First-principles data

Crystal  Symmetry  Theory  Result
Ti2FeIr2AuAl2  P-4m2  DFT-r2SCAN  Bader volume averaged over Ti sites 9.1 Å^3; Bader volume averaged over Fe sites 14.5 Å^3; Bader volume averaged over Ir sites 24.8 Å^3; Bader volume averaged over Au sites 21.0 Å^3; Bader volume averaged over Al sites 6.0 Å^3
titanium iron aluminum silicide (Ti3FeAl3Si2)  P-62m  DFT-r2SCAN  plasma energy ħω_p 1.90 eV; Fermi-surface rms average of v_F 1.95 ×10⁵ m/s; λ × ρ_0 33.3 ×10⁻¹⁶ Ω m²; minimum plasma energy ħω_p 1.18 eV; ħω_p (max) 2.17 eV; electrical resistivity times electron mean free path (ρ·λ) for transport along the best axis 27.6 ×10⁻¹⁶ Ω m²
barium bismuth sulfide (Ba4BiS2)  Cmcm  r²SCAN+rVV10  current spin polarisation P -40 %
YMgRh2  Fm-3m  DFT-r2SCAN  average volume per atom 17.4 Å³ per atom
EuAuGe  Imm2  DFT-r2SCAN  net magnetic moment μ 2.36 μB/atom
ruthenium monosilicide  C2/m  DFT-r2SCAN  (ρλ)_max (worst transport axis) 13.8 ×10⁻¹⁶ Ω m²
cobalt titanium sulfide (CoTi2S4)  Fd-3m  DFT-r2SCAN  S-site field-gradient asymmetry parameter 0.00; S NQCC (absolute value) 3.20 MHz; highest nuclear quadrupole resonance frequency of sulfur 1.60 MHz
intermetallic TiMnCu4Al2  P4/mmm  DFT-r2SCAN  abs. cross section per particle volume (small sphere in water, 400–700 nm) 15 μm²/μm³; abs. cross section per particle volume (small sphere in water, 700–1350 nm) 6.1 μm²/μm³
intermetallic Sc4MgHf2  R-3m  DFT-r2SCAN  first-neighbor distance r(Hf–Hf) 3.07 Å; distance between the nearest scandium and hafnium atoms 3.21 Å; first-neighbor distance r(Mg–Mg) 3.24 Å; first-neighbor distance r(Sc–Sc) 3.24 Å
potassium hafnium hydride (K2HfH6)  P-62m  DFT-r2SCAN  hole eff. mass (ab plane) 3.3 m₀; effective mass of holes in the c direction 3.2 m₀
La2InGaO6  P21/c  DFT-r2SCAN  44 component of the elastic stiffness tensor in Voigt notation 90.5 GPa; 55 component of the elastic stiffness tensor in Voigt notation 77.0 GPa; 66 component of the elastic stiffness tensor in Voigt notation 67.3 GPa; 15 component of the elastic stiffness tensor in Voigt notation 1.6 GPa; 25 component of the elastic stiffness tensor in Voigt notation 8.2 GPa; 35 component of the elastic stiffness tensor in Voigt notation -12.2 GPa
Ba2NiCl6  P21/c  r²SCAN+U+rVV10  E_form -2.31 eV atom⁻¹
intermetallic PtCu4  I4/m  DFT-r2SCAN  interband contribution to ε_2 at 3 eV 10; interband contribution to ε_2 at 5 eV 4.6
intermetallic La2Pd3AuGa4  P-4m2  DFT-r2SCAN  Bader volume averaged over La sites 22.1 Å^3; Bader volume averaged over Pd sites 22.1 Å^3; Bader volume averaged over Au sites 23.8 Å^3; Bader volume averaged over Ga sites 16.2 Å^3
calcium gold germanide (Ca2AuGe)  P4/mmm  DFT-r2SCAN  CIELAB lightness L* 82; colour parameter a* 4; CIELAB yellow-blue coordinate b* 13; C* 14
intermetallic Ti4CuZn  P4/mmm  DFT-r2SCAN  N_3d(E_F) of Ti in states/(eV·Ti atom) 0.82; N_3d(E_F) of Cu in states/(eV·Cu atom) 0.10; N_3d(E_F) of Zn in states/(eV·Zn atom) 0.016
NaPHSe3  C2/m  DFT-r2SCAN  calculated smallest direct band-gap energy E_g,dir 1.64 eV
intermetallic Y3Sc2Mg  P4/mmm  DFT-r2SCAN  N_4d(E_F) of Y in states/(eV·Y atom) 0.62; N_3d(E_F) of Sc in states/(eV·Sc atom) 0.81
intermetallic CrPt9Al2  P4/mmm  DFT-r2SCAN  net magnetic moment μ 0.00 μB/atom
Rb2SrSnO4  I-4  r²SCAN shifted to the HSE06 gap  refractive index at 589 nm (E ⊥ c) 1.72; RI at 589 nm (along c) 1.70
titanium cobalt nitride (Ti6CoN)  P-1  DFT-r2SCAN  distance between the nearest titanium and nitrogen atoms 2.01 Å; distance between the nearest titanium and cobalt atoms 2.38 Å
Rb4FeTeCl12  P4/mmm  r²SCAN+U+rVV10  D(E_F) with spin-orbit interaction 0.32 per eV per atom
Sc2GeSi  P21/m  DFT-r2SCAN  V_zz(Ge) -6.62 ×10²¹ V/m²; Ge-site field-gradient asymmetry parameter 0.27; Ge NQCC (absolute value) 31.4 MHz; highest nuclear quadrupole resonance frequency of germanium 5.20 MHz; V_zz(Si) -3.04 ×10²¹ V/m²; Si-site field-gradient asymmetry parameter 0.25
intermetallic VCo2Rh  P4/mmm  DFT-r2SCAN  interband contribution to ε_2 at 0.5 eV 56; interband contribution to ε_2 at 0.75 eV 52; interband contribution to ε_2 at 1 eV 47; interband contribution to ε_2 at 1.25 eV 41; interband contribution to ε_2 at 1.5 eV 43; interband contribution to ε_2 at 2 eV 49
intermetallic YAgAu2Al2  P-3m1  DFT-r2SCAN  shear modulus μ 43.8 GPa; tensile modulus 115 GPa; Poisson's coefficient ν 0.31; volumetric mass density 9.38 g/cm³; inverse volume compressibility 95.1 GPa; A_U 0.56
sodium neptunium titanium oxide (NaNpTiO5)  C2/c  DFT-r2SCAN  DOS effective mass m_d* of the conduction band 3.7 m₀; CB effective density of states at 300 K 1.8e+20 cm⁻³; energy offset of the next same-spin conduction band 0.11 eV; separation between E_c↑ and E_c↓ 0.66 eV; hole effective mass 10 m₀; m_h* (DOS) 6.9 m₀
Li3Tl3MnCl8  R-3m  r²SCAN+U+rVV10  net magnetic moment μ 0.00 μB/atom
intermetallic Ti3VRh12  P4/mmm  DFT-r2SCAN  E_form -0.61 eV atom⁻¹
gold tin sulfide (AuSn2S)  R-3m  DFT-r2SCAN  interband contribution to ε_2 at 0.5 eV 42; interband contribution to ε_2 at 0.75 eV 39; interband contribution to ε_2 at 1 eV 41; interband contribution to ε_2 at 1.25 eV 37; interband contribution to ε_2 at 1.5 eV 28; interband contribution to ε_2 at 2 eV 27
barium iron sulfide (Ba6Fe25S27)  P-4m2  DFT-r2SCAN  electron effective mass m* 2.90 m₀
Sr6AsP2I3  C2/m  r²SCAN+rVV10  E_form -1.69 eV atom⁻¹
intermetallic Ba2CuAu3Bi4  P-4m2  r²SCAN+rVV10  D(E_F) with spin-orbit interaction 0.29 per eV per atom